AgPbTb in #186, dilute Sb impurity by r2SCAN (remark: it replaces Pb) => ΔH_soln (at solute saturation) 0.70 eV, ΔV -2.8 Å³ per solute atom
PdYb3 in #62, dilute Cu impurity by r2SCAN (remark: it replaces Pd) => ΔH_soln (at solute saturation) -0.01 eV, ΔV -0.3 Å³ per solute atom
AlB2-type scandium diboride in #191, dilute Mn impurity by r2SCAN (remark: it replaces Sc) => ΔH_soln (at solute saturation) 0.99 eV, ΔV -5.5 Å³ per solute atom, magnetic moment of the solute atom 3.4 μB
diniobium carbide in #62, dilute substitutional Mg impurity at the Nb site by r2SCAN => ΔH_soln (at solute saturation) 1.81 eV, ΔV 0.5 Å³ per solute atom